Simulation summary

bare molybdenum(110), MoO2Cl2 adsorbed on a full inhibitor layer of CF3COOH (bound by CF3COOH → C2OF3* + O* + ½ H2; 3.9 per nm²), less one molecule per cell,, 1.54 nm² supercell by transition-state theory on r2SCAN+rVV10 (remark: not checked against measurements; with estimated vibrations) → k_B T² d ln k_des/dT for molecular desorption at 400 °C 2.19 eV, log10 of the prefactor of molecular desorption in s⁻¹ at 400 °C 18.2, log10(k_des/s⁻¹) for molecular desorption at 250 °C -3.0, log10(k_des/s⁻¹) for molecular desorption at 400 °C 1.8, log10(k_des/s⁻¹) for molecular desorption at 550 °C 4.7
aluminum antimonide in F-43m, substitutional indium impurity at the aluminum site, charge-neutral by r2SCAN + T-matrix and Boltzmann transport (remark: this method missed its lab check) → lattice thermal conductivity (LTC) with 1 × 10^17 defects/cm^3 at room temperature 62.7 W/m·K, lattice component of the thermal conductivity at room temperature with 1 × 10¹⁸ defects per cm³ 61.5 W/m·K, lattice heat conductivity for 1 × 10¹⁹ defects per cubic centimeter at room temperature 53.6 W/m·K, lattice thermal conductivity (LTC) with 1 × 10^20 defects/cm^3 at room temperature 31.6 W/m·K, κ_ph (T = 300 K, n_def = 1 × 10²¹ cm⁻³) 12.7 W/m·K
gas-phase silylation CoCp(CO)2 + SiH4 → Co(SiH3)(CO)2 + CpH by PW6B95-D3(BJ)//ωB97X-D3(BJ) (remark: not checked against measurements; the saddle lies below the separated products) → activation enthalpy at 298 K relative to the separated reactants on the triplet surface 165.2 kJ/mol
HF-assisted Si(NH2)3-NHSiH3 + H2O reaction (aqueous Si–N cleavage, silicon nitride cluster model), 3 additional explicit water molecules, 1 M etchant, associative mechanism by B3LYP-D4/C-PCM (remark: this method missed its lab check; ωB97M-V's Si-N barriers are far below those from measured etch rates) → free energy difference at 25 °C between the two points that fix the ωB97M-V barrier (upper minus lower) 38.8 kJ/mol